HSE06 run on baddeleyite-type hafnium(IV) oxide, Mo interstitial (Mo_i), spin-polarized, total moment 1 μB at charge state +3 and 2 μB at charge state +2, not the lowest-energy structure but a metastable one at charge state +2 (remark: a lower electronic state was found; the host also self-traps holes; such energies were too low in their lab check) finished: vertical luminescence energy for valence-band hole capture, initial defect charge +2 = 1.68 eV, vertical optical ionization energy, hole to the valence band, initial charge state +3 = 4.56 eV
HSE06 run on alpha-quartz SiO2 [P3221], As on Si's site next to a vacancy of O, net spin 1 μB at charge +2 and 0 μB at charge +1, in a metastable form at charge +2 (remark: such energies were too low in their lab check) finished: vertical emission energy for radiative electron capture at charge state +2 = 5.87 eV, vertical optical ionization energy, hole to the valence band, initial charge state +2 = 1.95 eV